DFT results

Compound & Theory & Work of separation [J m⁻²] & Shortest nearest-neighbour distance across the interface [Å] & Potential step due to the interface dipole [eV] \\
\hline
Fm-3m PbF2(110) on R-3m LiRhO2(10-14) & r²SCAN+rVV10 & 0.885 & 2.05 & -0.504 \\